Task: estimate the r²SCAN result for CuAl2-type BMo2 (+0.5% uniaxial strain parallel to [001]).
Answer: average strain perpendicular to the loading direction -0.151 %

Q: What does HSE06+D3 give for Br4Si (space group I-43m) (pressure: 2 GPa)?
A: The calculated energy band gap is 5.18 eV.

Q: What does HSE06 give for C14H12CoN2O10 (space group P-1) (pressure: 2 GPa)?
A: The net magnetization is 0.08 μB per atom.

Task: estimate the LDA (VWN) result for NiAs-type NbS (pressure: 2.5 GPa).
Answer: average DOS within approximately ±0.2 eV of the Fermi level 0.676 states/eV per atom and Fermi velocity averaged over the Fermi surface 5.120 10⁵ m/s